Computed values

The complex formed by Hf at the Si position and Ge at the Si position in beta-silicon nitride (spin magnetic moments of 1 and 0 μB in charge states -1 and -2, respectively, metastable in charge state -2) was studied in HSE06 + one-dimensional multiphonon theory (remark: one charge is never the lowest (negative U); such values missed their lab check badly, and real capture can be far faster), where its direct multiphonon capture cross-section at 300 K (electron capture at charge -1) equals 8.5e-18 cm², its direct multiphonon capture cross-section at 150 K (electron capture at charge -1) equals 8.9e-19 cm², its direct multiphonon capture cross-section at 450 K (electron capture at charge -1) equals 2.6e-17 cm², its direct multiphonon capture coefficient at 300 K (electron capture at charge -1) equals 1.2e-10 cm³/s and its activation energy of the capture cross-section near 300 K (electron capture at charge -1) equals 0.08 eV. Within PBEsol on HSE06 geometries, the complex formed by Fe at the Ga position and Al at the Ga position in monoclinic gallium oxide (charge 0, spin 5/2, on the Ga site with 6 O at a mean 2.00 Å and the Ga site with 6 O at a mean 2.00 Å, about C1 symmetry, nucleus: Fe with 6 O at 1.96 to 2.14 Å, part of the defect and with the most spin) is found to have a net spin on the atom (in its Voronoi cell) of 4.057 electrons. Within RPBE//rev-vdW-DF2, the reaction Ir(cyclo[C(CH2)CHCHCHCH])(chd)* → Ir(chd)* + cyclo[C(CH2)CHCHCHCH]* on Ir(100) (chd: 1,3-cyclohexadiene) (remark: an adsorbate's ring lies on the surface, and has nearly left its metal; the barrier may be far too high, as the path may not begin at the reactant's lowest pose) is found to have an activation barrier from the adsorbed reactant of 1.32 eV. N on P's site next to S on P's site in zinc-blende InP (F-43m) (charge +1, atom: S with 4 In at 2.64 to 2.70 Å, part of the defect) was studied in PBEsol ΔSCF on r2SCAN geometries (remark: such values missed their lab check, which had only other elements; one k-point can split like atoms by about 0.3 eV), where its core-level S 2p binding-energy shift (relative to S on P's site at charge +1) equals -0.06 eV. A suspended (111)-oriented film, 0.94 nm in thickness, of scandium trialuminide (Al3Sc) (Pm-3m, No. 221) (number of atomic layers: 4, T: 300 K, transport axis: [1-21]) was studied in RPBE on rescaled r2SCAN geometries (remark: not checked against measurements), where its ratio to the bulk's conductivity (at the same constant relaxation time) equals 0.371. An N atom (in C7H13N2Ti; bonded to 2 C and Ti; accepting an H bond from N) of the adsorbed product of the step N-Ti(C5H5)(NMe2)2* + NH3 → N-Ti(C5H5)(NH2)(NMe2)* + HNMe2 (earlier: TiCp(NMe2)3 binds at N-H and loses NMe2 as HNMe2) on TiN(111), with a full layer of NH in the places of the next N (coverage 1.08 per nm²) was studied in RPBE ΔSCF on r2SCAN+rVV10 geometries (remark: not checked against measurements; an idealized termination; the product may have lower forms; the hole is probably overscreened in this small cell), where its core-level N 1s binding-energy shift (relative to N bonded to 2 C and Ti in gaseous TiCp(NMe2)3, after adding the adsorbate-free surface's work function) equals -1.94 eV. Within r2SCAN on r2SCAN+rVV10 geometries, a slab model of the orthorhombic Pca21 ZrO2 (010) surface (free-standing, 6 cation layers) (polarization along c, 2×1 supercell of 54 Å², unpassivated, 1 Al on Zr sites plus 1 H_i, dopants in the first subsurface cation layer) (remark: the same calculation in r2SCAN+rVV10 missed its lab check) is found to have a segregation energy from the film's middle (negative if favorable) of -0.701 eV per Al. Within PW6B95-D3(BJ)//ωB97X-D3(BJ), the gas-phase abstraction reaction of O atoms with Ga(CH3)3 to give Ga(CH2)(CH3)2 and OH (remark: the same calculation in ωB97M-V missed its lab check on activation energies; the saddle lies below the separated products) is found to have an activation enthalpy at 298 K (from separated reactants, triplet path) of -60.6 kJ/mol. A surface Si atom (bonded to O and 2 Si, and to O of the adsorbate; 1.4 Å below the adsorbate-free surface's top heavy atom) beside reacted SOCl2 (split into Cl2S (with no bond to the surface) and O (on Si)) on Si(100)-2×1 surface saturated with H–Si–Si–OH dimers, all oriented the same way within a row (at a coverage of 0.85/nm²) was studied in r2SCAN+rVV10 (remark: the surface is metastable, as it has a lower form; other products may be lower), where its bond length Si-O equals 1.64 Å, its shortest bond length Si-Si equals 2.35 Å, its longest bond length Si-Si equals 2.37 Å and its bond length Si-O (to the adsorbate) equals 1.65 Å. A surface Al atom (bonded to 3 N; 1.9 Å below the adsorbate-free surface's top heavy atom) beside intact adsorbed ZnEt2 on F-covered AlN(0001) (3 F per 4 topmost Al) (at a coverage of 1.00/nm²) was studied in PBEsol ΔSCF on r2SCAN+rVV10 geometries (remark: its lab check passed, but had no case like this; the slab has an unscreened polarization field; the slab's own field lowers the top's lines by roughly 0.55 eV against the substrate's; its calibration, in a metal, may not carry over; at best metastable, as a reacted form is lower; a bond of the surface opens), where its core-level Al 2p3/2 binding energy (from the vacuum level of the adsorbate-free surface, calibrated to one measured line) equals 80.53 eV. Within harmonic transition-state theory on optB88-vdW//rev-vdW-DF2, HCHO(ads) → HCO(ads) + H(ads) on acetylacetonate-covered Ru(0001) (2.5 ligands/nm²) (1.59 nm² cell, acac: acetylacetonate) (remark: the same calculation in rev-vdW-DF2 missed its lab check on clean surfaces' barriers; an adsorbed state may be short-lived) is found to have a log10 of the backward rate constant in s⁻¹ (300 °C, per site at unit coverages) of 3.6. An O atom (bonded to 2 In and 2 Zn; 3.39 Å from the defect) at an O vacancy (charge 0; the missing O was bonded to 2 In and 1 Zn; nearest metals In at 1.6 Å, Zn at 1.6 Å, In at 2.1 Å, Zn at 2.9 Å and Zn at 3.2 Å) in In-Zn-O in the amorphous phase (In:Zn at. ratio 1:2) was studied in HSE06 on r2SCAN geometries (remark: such values missed their lab check; a learned potential made the glass), where its quadrupole coupling C_Q of ¹⁷O equals -1.07 MHz. CH3CH2I on PF3/Rh(111) at a precoverage of 3.0 PF3/nm² (in-plane cell area 1.01 nm²) was studied in rev-vdW-DF2, where its shortest bond from adsorbate I to surface Rh equals 2.64 Å, its C-H bond length within the adsorbate equals 1.10 Å, its C-C bond length within the adsorbate equals 1.50 Å and its C-I bond length within the adsorbate equals 2.26 Å. Within HSE06 ΔSCF on r2SCAN+rVV10 geometries, a surface Hf atom (bonded to 6 O, and to O of the adsorbate; 1.9 Å below the adsorbate-free surface's top heavy atom) beside the adsorbed product of the step O-W(NtBu)2(NMe2)* + H2O → O-W(NtBu)2(OH)* + HNMe2 (earlier: W(NtBu)2(NMe2)2 binds at O-H and loses NMe2 as HNMe2) on HfO2(-111) (monoclinic, hydroxylated, 2.3 terminal OH nm⁻² + 2.3 bridging OH nm⁻²) (at a coverage of 0.76/nm²) (remark: its lab check passed, but had no case like this; the product may have lower forms; less sure for a transition metal in a compound) is found to have a core-level Hf 4f7/2 binding-energy shift (relative to the substrate's own line) of -0.04 eV. Within optB88-vdW on rev-vdW-DF2 geometries, an ordered monolayer of the carboxylic acid C12H25NO2 (R-COOH → RCOO* + ½ H2, R = 11-aminoundecyl) on bare W(110) (4.04 molecules per nm², 2 per cell) (remark: this kind of calculation missed its lab check; such changes were mostly too negative; noisy by about 0.05 eV; a carboxylate has bent over, and binds through its carbon too) is found to have a change in work function on coating of -2.16 eV. Within RPBE//r2SCAN+rVV10, the etch step (*Ge)2(*GeI)GeI + HI(g) → (*Ge)2GeI2 + *GeHI (HI breaking the Ge-Ge dimer bond) on germanium (100) surface in the 2×1 reconstruction with one iodine atom at each end of every dimer (simulation cell of 1.28 nm²) (remark: not checked against measurements) is found to have an adsorption energy before reaction (negative if bound) of 0.04 eV and a reaction energy (from the separated reactants to the product) of 2.11 eV.